Computed values

MS-PBEl gives Co_{Mg} in alpha-trimagnesium dinitride (site fraction 1/24) a total magnetization of the cell of 3 μ_B and a largest on-site spin moment of 2.424 μ_B.
PBEsol predicts that V5Cr4Ni (space group P4/mmm) has a DOS near EF (about ±0.2 eV) of 1.038 states/eV per atom.
PET-OMat-S (machine-learned potential) gives Zn2InAl2 (space group I4/mmm) an E_f of 0.07 eV per atom.
r2SCAN+D3(BJ)-ATM predicts that Rh3Bi2S2 (space group I213) has a DOS near EF (about ±0.4 eV) of 0.491 states/eV per atom.
HSE06 gives Ti2Ru3Ni2Al3 (space group C2/m) a calculated band gap of 0.00 eV.
PBEsol gives the SrSnS2(010) surface (space group P21/m) (8.3 Å thin film) a mean distance to the closest neighbouring atom of 2.691 Å, a film thickness (nucleus to nucleus) of 7.618 Å and a closest atom–atom distance of 2.551 Å.
r2SCAN gives In4Nb2VPO16 (space group Imm2) a CBM effective mass of 1.21 m0.
r2SCAN predicts that MoRu10Co (space group R-3) has an a-axis length of 4.652 Å and a unit-cell parameter c of 25.84 Å.
PET-MAD-S 1.6 (machine-learned potential) gives Ag2Sc2CdInAl2 (space group Cmmm) an energy of mixing ΔE_mix (reference states: AgScInAl and AgScCdAl, both in space group Pmmm) of -0.071 meV/atom.
r2SCAN+rVV10 predicts that a neutral Li interstitial in Li2MnTeO6 (space group C2) (30-atom cell) has a total magnetization of the cell of 8 μ_B and a largest on-site spin moment of 2.457 μ_B.
r2SCAN gives Ga_{Co} in FeCoAl2 (space group P4/mmm) (site fraction 1/8) (remark: doubtful) a DOS near EF (about ±0.4 eV) of 0.541 states/eV per atom, a spin polarization near the Fermi level of -41.88 %, a total magnetization of the cell of 2.594 μ_B and a largest on-site spin moment of 1.117 μ_B.
HISS predicts that a sheet of MgGa2Te4 (space group R-3m) (2 layers) has an IP of 5.14 eV.
SevenNet-l3i5 (machine-learned potential) predicts that Y3RhO7 (space group C2221) has a G_VRH of 50.61 GPa, an E_VRH of 135.1 GPa, a frequency of the highest optical mode at Γ in the computed cell of 609.7 cm^-1, a Poisson's ratio νH in the Hill approximation of 0.334, an aggregate compressional wave velocity VP of 6.106 km s⁻¹ and a vt (polycrystal) of 3.046 km s⁻¹.
HSE06 predicts that K3NbO2SeS (space group Cm) has a crystal density of 2.521 g/cm³, a mean distance to the closest neighbouring atom of 2.310 Å, an a-axis length of 9.356 Å, a b of 9.481 Å, a unit-cell parameter c of 6.931 Å and an angle β between the conventional lattice vectors a and c of 130.8 °.
r2SCAN gives Al_{Pt} (site 3 of 3) in PtS (platinum monosulfide) (space group P42/m) (site fraction 1/16) an a-axis length of 6.457 Å, a unit-cell parameter c of 6.640 Å, a mean dopant-site bond length (CN = 4) of 2.435 Å and an atomic volume change ΔΩ/Ω0 of 0.587 %.
r2SCAN+SOC gives the (11-20) surface of TaMo2CN2 (space group P-6m2) (7.2 Å film) an electron work function of 4.53 eV.
WC predicts that ScNaNbVO7 (space group P1) has a calculated band gap of 3.22 eV.
PBEsol gives BeHgPb2S4 (space group P-42m) an E_f of -0.37 eV per atom.
r2SCAN predicts that Ni_{Co} (next to 2 Ge and 2 P) in Ca2Co4Ge3P (space group P4mm) (25% Ni doping) has an a-axis length of 3.930 Å, a unit-cell parameter c of 10.09 Å, a mean dopant-site bond length (CN = 4) of 2.296 Å and an atomic volume change ΔΩ/Ω0 of 0.550 %.
r2SCAN predicts that In2TeS4 (space group I4/m) has an a-axis length of 7.419 Å, a unit-cell parameter c of 6.797 Å, a crystal density of 4.309 g/cm³, a mean distance to the closest neighbouring atom of 2.529 Å and a closest atom–atom distance of 2.499 Å.
r2SCAN predicts that Sn_{Bi} (site 1 of 4) in Bi3O5 (space group P-1) (site fraction 1/12) has a total magnetization of the cell of 1 μ_B and a largest on-site spin moment of 0.212 μ_B.
PBEsol gives a (110)-cut slab of LaCoPdP2 (t_film ≈ 8 Å, surface ∥ parent {100}_tet, Ru replacing the outermost Co) a mean distance to the closest neighbouring atom of 2.462 Å, a vertical distance between the top and bottom atoms of 6.381 Å and a dNN between a substituted site and the rest of the film of 2.336 Å.
HISS gives a (100) film of BeZn2Te3 (about 8 Å thick ({110} on the underlying cubic axes)) an EA of 3.00 eV.
r2SCAN predicts that a neutral W vacancy in WMo5C3 (space group Cm) (36-atom cell, from the pure elements) has a ΔEf of 2.19 eV.